DFT results

PET-OMat-S (machine-learned potential) run on HfAuAl (P-62m) finished: formation energy = -0.58 eV atom⁻¹
r²SCAN run on FeNiAs (P-62m) (remark: not the ground state) finished: lattice parameter a = 5.975 Å, unit-cell parameter c = 3.748 Å, density = 8.146 g/cm^3, mean NN distance = 2.361 Å, mean As–neighbor distance (9 nearest neighbors) = 2.469 Å
r²SCAN run on In2AlP2As (P3m1) finished: harmonic mean of the directional hole effective masses = 0.215 m_0
GW (G0W0 from HSE06) run on Ge3Si (P3m1), ε_biax = -2% in the (0001) plane finished: calculated energy band gap = 0.84 eV
HSE06 run on TiMo4 (R-3m) finished: average volume per atom = 15.4 Å^3/atom
r²SCAN run on CdPbF6 (R-3), +1.5% biaxial strain in the (0001) plane (remark: without LO-TO splitting) finished: highest phonon wavenumber at q = 0 (without LO–TO splitting) = 542 cm^-1
PET-OMAD-S (machine-learned potential) run on MgHg2Zn2S5 (Imm2) finished: formation energy = -0.67 eV atom⁻¹
PBEsol run on TaVNi2Al2 (P-4m2) finished: bulk elastic modulus = 162 GPa
PBEsol run on In4GaAsBi4 (Imm2), in the In4GaAsSb4 lattice finished: near-Fermi-level density of states (DOS, window half-width ≈ 0.2 eV) = 0.077 states/eV per atom
HSE06 run on BaSr5O2S4 (Cm) finished: mean Ba–neighbor distance (6 nearest neighbors) = 2.957 Å, mean Sr–neighbor distance (6 nearest neighbors) = 2.904 Å
PBEsol run on La2GeCN4F2 (C2/m) finished: formation energy = -1.41 eV atom⁻¹
PBEsol run on PdAl2 (Fm-3m) finished: average volume per atom = 17.0 Å^3/atom
PBEsol run on PdCu2Ag (P4/mmm), on the lattice of PdCu2In (remark: doubtful) finished: near-Fermi-level density of states (DOS, window half-width ≈ 0.2 eV) = 0.317 states/eV per atom
vdW-DF3-opt2 run on BaAuZn2Si (I4mm) finished: calculated energy band gap = 0.00 eV
r²SCAN run on Sb4AlNAs4 (I-4), in the Sb4GaNAs4 lattice finished: mean NN distance = 2.346 Å, average of the 4 shortest interatomic distances from the Al site = 2.450 Å
MACE-MPA-0 (machine-learned potential) run on Sc3Pd2Ni (P4/mmm), -1% [110] uniaxial strain (remark: without LO-TO splitting) finished: highest phonon wavenumber at q = 0 (without LO–TO splitting) = 213 cm^-1
r2SCAN+D3(BJ) run on Sn2SSeTe2 (P3m1), ε_biax = +2% in the (0001) plane (remark: without LO-TO splitting) finished: highest phonon wavenumber at q = 0 (without LO–TO splitting) = 263 cm^-1
PBEsol run on BaCaZnAs2 (Cmc21) finished: m_e* = 0.28 m_0
r²SCAN run on BaCaBiAsO6 (R3), in the BaCaBiSbO6 lattice finished: lowest optical phonon frequency at Γ (imaginary shown as negative) = 95.76 cm^-1, average high-frequency dielectric constant = 5.190, n_avg (long-wavelength limit, mean over directions) = 2.278, linear birefringence (e-ray index minus o-ray index) = -0.107
PET-OMat-S (machine-learned potential) run on sulvanite-type copper tantalum telluride finished: formation energy = -0.27 eV atom⁻¹
r2SCAN+rVV10 run on TiHf2O6 (P-31m) finished: average volume per atom = 11.4 Å^3/atom
HISS run on BaCoS2O8 (C2/m) (remark: without LO-TO splitting) finished: highest phonon wavenumber at q = 0 (without LO–TO splitting) = 1299 cm^-1
rVV10 run on HfSn2S6 (R-3) finished: elastic stiffness c13 = 14.41 GPa, elastic stiffness c33 = 33.36 GPa, elastic stiffness c44 = 8.88 GPa, VRH Poisson's ratio = 0.272
PBE0 run on KMgZnBO3Br2 (R3) finished: calculated energy band gap = 6.27 eV
PBEsol run on Ba4O3 (P-43m), +2.4% biaxial strain in the (111) plane (remark: without LO-TO splitting) finished: highest phonon wavenumber at q = 0 (without LO–TO splitting) = 326 cm^-1
LDA run on BaBiAs (P21/m) finished: average volume per atom = 31.8 Å^3/atom
PET-OMat-S (machine-learned potential) run on KCuSe (Cmcm) finished: lowest optical phonon frequency at Γ (imaginary shown as negative) = 31.72 cm^-1
MACE-MPA-0 (machine-learned potential) run on Sc2GaAlN4 (I-4), ε_biax = +1.6% in the (001) plane finished: ΔE vs. the undeformed cell = 2.273 meV per atom, average in-plane normal stress (+ tensile, − compressive) = 1.657 GPa
r²SCAN run on tantala (Ta2O5) (Cmmm) finished: lowest optical phonon frequency at Γ (imaginary shown as negative) = -33.53 cm^-1
Stillinger-Weber (force field) run on Cd2Hg2SeS2Te (Pm), -2% uniaxial strain along [010] finished: ΔE vs. the undeformed cell = 2.140 meV per atom, applied uniaxial stress (σ > 0 for tension) = -1.260 GPa
HSE06 run on ErSeF (P4/nmm) finished: calculated energy band gap = 0.00 eV
PBEsol run on HfNb (Cmmm) finished: near-Fermi-level density of states (DOS, window half-width ≈ 0.2 eV) = 1.601 states/eV per atom, mean carrier speed at the Fermi energy = 4.270 10⁵ m/s, isotropic shear modulus μ (Hill approximation) = 35.65 GPa, modulus of elasticity (Hill average) = 98.68 GPa, VRH Poisson's ratio = 0.384, speed of sound (longitudinal, polycrystalline) = 4.013 km s⁻¹